DFT results

KNa2Cu3Te3 (P63/mmc) by r2SCAN+rVV10 => energy of formation -0.61 eV/atom
Cs5AuSn4 (I-4), no spin by r²SCAN => energy of formation -0.37 eV/atom
Sc6YNCl12 (#148) by r2SCAN+rVV10 => energy of formation -2.32 eV/atom
NbVO4 (niobium vanadium oxide) (#109) by PBE => energy of formation -2.49 eV/atom
Rb2HgF4 (I4/mmm) by r²SCAN => energy of formation -2.38 eV/atom
Fe4Mn2BP2 (#38) by PBE => energy of formation -0.45 eV/atom
KLiFeSe2 (potassium lithium iron selenide) (#119) by r²SCAN => energy of formation -1.03 eV/atom
Cs2FeVO5 (P21) by r²SCAN => energy of formation -2.24 eV/atom
Na3PS4 (sodium thiophosphate) (#215) by HSE06 => energy of formation -0.98 eV/atom
PbBiO2Br (lead bismuth oxybromide) (#123) by r2SCAN+rVV10 => energy of formation -1.37 eV/atom
Mn3Ti3BP2 (#189), ISPIN = 1 by r²SCAN => energy of formation -0.88 eV/atom
Cs2Hg3Ge2 (I213) by HSE06+D3 => energy of formation -0.12 eV/atom
Ba2Ti2Ta3O9 (P4/mmm) by r²SCAN => energy of formation -2.99 eV/atom
Cs2RbInBr6 (Fm-3m) by r2SCAN+rVV10 => energy of formation -1.64 eV/atom
NaSH (sodium hydrogen sulfide) (#11) by r²SCAN => energy of formation -0.81 eV/atom; vs expt.: NaSH (II, R-3m): formation enthalpy = -56.5 kcal/mol, or -0.817 eV/atom
Ca2FeO4 (P21/c) by r2SCAN+U => energy of formation -2.54 eV/atom
V2O5 (vanadium(V) oxide) (#43) by r²SCAN => energy of formation -2.42 eV/atom; vs expt.: V2O5 (Pmmn): formation enthalpy = -380 kcal/mol (298 K)
CsSrBr3 (cesium strontium bromide) (#74) by HSEsol => energy of formation -2.20 eV/atom
Cs2Nb3Tc3S6 (cesium niobium technetium sulfide) (#6) by r2SCAN+rVV10 => energy of formation -1.09 eV/atom
GdPtSi (gadolinium platinum silicide) (#194) by r²SCAN => energy of formation -1.20 eV/atom
Sc2RuSi2 (scandium ruthenium silicide) (#12) by PBE => energy of formation -0.88 eV/atom
AlO(OH) (aluminium oxyhydroxide) (#8) by PBE0 => energy of formation -2.38 eV/atom; vs expt.: AlO(OH) (boehmite, Cmcm): formation enthalpy = -1000 kJ/mol (298 K)
BeCr2F7 (beryllium chromium fluoride) (#15) by r2SCAN+U => energy of formation -3.03 eV/atom
Li2CaThSe4 (lithium calcium thorium selenide) (#6) by rev-vdW-DF2 => energy of formation -1.63 eV/atom
intermetallic SrCo2Al9 (#191) by r²SCAN => energy of formation -0.40 eV/atom
Ba2SrI6 (barium strontium iodide) (#147) by r2SCAN+rVV10 => energy of formation -2.04 eV/atom
intermetallic HfAuAl (#160) by r²SCAN => energy of formation -0.59 eV/atom
Pa2CoSb4 (protactinium cobalt antimonide) (#115) by r2SCAN+rVV10 => energy of formation -0.61 eV/atom
CuMn(HF2)2F2 (P21/c) by r2SCAN+U => energy of formation -2.07 eV/atom
Lu3Y2P4 (lutetium yttrium phosphide) (#166) by PBE => energy of formation -1.41 eV/atom
Th2NH3 (#164) by r²SCAN => energy of formation -0.92 eV/atom
intermetallic Li2RhCdIn (#166) by r²SCAN => energy of formation -0.34 eV/atom